Computed values

| Formula | Symmetry | Case | Method | Mean distance to the nearest neighbour [Å] | Distance between the film's outermost nuclei [Å] | Shortest distance between two atoms [Å] |
|---|---|---|---|---|---|---|
| AuAl | P2₁/m | (100) face, 6.4 Å film | DFT-PBE | 2.606 | 4.942 | 2.592 |
| SnGeSb₂Te₅ | Cm | (010) face, 12.4 Å film | DFT-r2SCAN | 2.812 | 9.853 | 2.722 |